DFT results

With r²SCAN, for the best-conducting or the mean polarisation, we obtain for BaMg4P (Cmmm) an energy of the lowest plasmon for the best-conducting or the mean polarisation of 11.13 eV. Calculations on tetragonal PdPtSc2 (P4/mmm) with r²SCAN, for the best-conducting or the mean polarisation (remark: above a zero of ε1 at 2.63 eV that is too damped to count) yield an energy of the lowest plasmon for the best-conducting or the mean polarisation of 11.14 eV.